Computed values

missing O atom near the interface of amorphous SiO<sub>2</sub> with amorphous InGaZnO<sub>4</sub>, 1.3 Å into the amorphous InGaZnO4 from interface 1, total charge 0, reaction: the O vacancy + H2 → 2 H on its cations by RPBE (remark: one path at one site in one model; not checked against measurements) => relative energy of the initial state (zero: separated neutral site and H<sub>2</sub> gas molecule) 0.97 eV, TS energy referenced to the separated reactants, neutral site and gas-phase H<sub>2</sub> 1.58 eV, E<sub>FS</sub> relative to neutral site + H<sub>2</sub>(g) 1.07 eV
InGaZnO<sub>4</sub> (amorphous, low density, 5.24 g/cm³), Zn atom (bonded to 5 O; 3.76 Å from the defect) at an O vacancy (charge 0; the missing O was bonded to 2 In and 1 Zn; nearest metals In at 1.6 Å, In at 1.7 Å, Zn at 2.2 Å, Ga at 3.2 Å and Zn at 3.3 Å) by DFT (r2SCAN) (remark: not checked against measurements; a learned potential made the glass; with the core hole its sign may differ) => ΔE<sub>B</sub>(Zn 1s, initial state) with respect to the pristine-film Zn average 0.04 eV, initial-state Zn 1s core-level shift (CLS) from the same atom's binding energy in the pristine structure -0.09 eV